First-principles data

DFT-LDA predicts that Mn solute at the Σ5(001) twist GB in bcc Mo (substitutional at Mo site, 2.01 solute atoms/nm²) (remark: the functionals differ on the solute's moment) has a m_Mn, magnetic moment of the Mn solute of 0.00 μB.

r²SCAN gives the Σ9 (221)[1-10] symmetric tilt grain boundary in fluorite CoSi2 with Mn at the Co site (boundary loaded with 0.79 solute atoms per nm²) (remark: a lower, rearranged form isn't counted; the functionals differ on the solute's moment) a m_Mn, magnetic moment of the Mn solute of 1.93 μB.